{"formula": "copper aluminum gallium sulfide Cu3AlGa2S6", "sg": "C2/m, No. 12", "xc": "LDA+U", "energy of mixing from CuGaS2 and CuAlS2 in the R-3m structure [meV/atom]": 1.289}